Calculated properties

At the RPBE level, RbPb₂PBr₂ in P-6m2 ((0001) in-plane biaxial strain of +2%, no out-of-plane cell relaxation) shows an E_strain of 4.520 meV atom⁻¹ and an average in-plane stress (σ_xx + σ_yy)/2 (tensile > 0) of 0.964 GPa.
At the r2SCAN+D3(BJ) level, BiSbS₃ in Immm (at 6 GPa) shows an a of 4.315 angstrom, a b-axis length of 5.075 angstrom, a unit cell dimension c of 20.19 angstrom, a crystallographic density D_x of 6.412 g/cm^3, a ⟨d_NN⟩ of 2.617 angstrom and a shortest S–neighbor distance in the first coordination shell of 2.537 angstrom.
At the r2SCAN meta-GGA level, TiSiC₂ in P3m1 (at the lattice parameters of HfSiC₂) shows a calculated VBM–CBM gap of 1.23 eV.
At the r2SCAN+SOC level, AlGaBi₂ in P4/mmm shows a D(E) averaged from about 0.2 eV below to about 0.2 eV above E_F of 0.520 states/eV per atom.
At the EAM (force field) level, bcc iron in Im-3m shows an aggregate compressional wave velocity V_P of 5.893 km s⁻¹, a S-wave velocity of the polycrystalline material of 3.194 km s⁻¹ and a θ_D^el of 466.5 K. As measured, it has a longitudinal speed of sound of 5900 m/s, or 5.9 km/s (typical value), a transverse speed of sound of 3.25 km/s (bcc, 298 K) and a Debye temperature of 460 K (298 K, calorimetric, from heat capacity).
According to DFT (PBE), MnGe₃SSe₃ in R3m (remark: doubtful: the gap is so narrow that the bands may be inverted) has a m_h* (harmonic average over directions) of 0.064 m_e.
At the r2SCAN meta-GGA level, Ta2MoVC4 in R-3m (+1.5% biaxial strain in the (0001) plane, other dimensions held) shows a D(E) averaged from about 0.2 eV below to about 0.2 eV above E_F of 0.346 states/eV per atom.
According to WC, Ga₄Sb₃P in P-43m has a H_V (empirical estimate) of 5.003 GPa, an aggregate compressional wave velocity V_P of 4.365 km s⁻¹, a S-wave velocity of the polycrystalline material of 2.519 km s⁻¹ and a θ_D^el of 278.1 K.